Simulation summary

Crystal & Space group & Case & Functional & Remark & Result \\
\hline
YNiAl5 & P4/mmm & Sc substituting for Y, 1 in 4 & TM & doubtful: it includes the strain energy of another functional's geometry & substitution energy -0.07 eV \\
D022 VPt3 & I4/mmm & Zr substituting for Pt (site 2 of 2), 1 in 27 & AM05 & doubtful: it includes the strain energy of another functional's geometry & substitution energy -1.03 eV \\
Ba$_2$Ag (10$\bar{1}$0) & No. 164 & 12.3 Å film & r2SCAN meta-GGA & - & E$_{surf}$ 0.41 J m⁻² \\
Ta$_4$WC$_2$N$_3$ & No. 156 & neutral nitrogen vacancy defect ($\mathrm{v_{N}}$) (site 1 of 3), 40-atom cell, from the pure elements & DFT (PBEsol) & - & defect formation enthalpy ΔH$_f$ 4.41 eV \\
LiScZrCoCu$_2$Al$_3$ & No. 6 & - & PET-OMat-S (machine-learned potential) & - & atomic volume 15.9 Å³ per atom \\
PtGaS & No. 4 & - & DFT (PBEsol) & without LO-TO splitting & highest-frequency Γ mode without LO–TO splitting 369 cm^-1 \\
HfMoO$_4$ & No. 141 & - & DFT (PBEsol) & - & net magnetic moment μ 0.33 Bohr magnetons per atom \\
RbKNaSb & No. 164 & bismuth dopant on an antimony site ($\mathrm{Bi_{Sb}}$), 1 in 8 & r2SCAN meta-GGA & - & substitution energy 0.22 eV \\
Sn$_4$S$_4$Se$_3$Te & No. 6 & neutral sulfur vacancy defect ($\mathrm{v_{S}}$) (site 3 of 4), 24-atom cell, from the pure elements & rev-vdW-DF2 & doubtful: it includes the strain energy of another functional's geometry & defect formation enthalpy ΔH$_f$ 1.13 eV \\
SrRh2As2 & I4/mmm & (100) surface, 6.0 Å film & MGGAC & - & mean density of states in a window of roughly ±0.2 eV centred on E$_F$ 0.644 states/eV per atom \\
cubic antiperovskite Ca3GeO & Pm-3m & W substituting for Ca, 1 in 24 & HSE06 hybrid DFT & - & total spin moment per cell 4 μ_B \\
VOF$_3$ & No. 14 & 2D sheet, 1 layer & HSE06+D3(BJ) & - & theoretical band gap 5.50 eV \\
WAlO4 & Cmmm & (010) surface, 10.0 Å film & PET-OMat-S (machine-learned potential) & - & E$_{surf}$ 0.78 J m⁻² \\
Ti2PdAl8 & P4/mmm & - & r2SCAN meta-GGA & - & unit-cell edge length a 4.074 angstrom; cell parameter along the c axis 10.59 angstrom \\
MnCu$_2$TeO$_6$ & No. 146 & - & TASK & doubtful: the moment doesn't fit the electron count, so bands are partly filled on this k-mesh & theoretical energy separation between the highest filled and lowest empty states 0.000 eV \\
MoFeGa & P-62m & - & rev-vdW-DF2 & doubtful: the average over energy may be far from the value at the Fermi level itself, and can even change the other way & mean density of states in a window of roughly ±0.4 eV centred on E$_F$ 0.586 states/eV per atom \\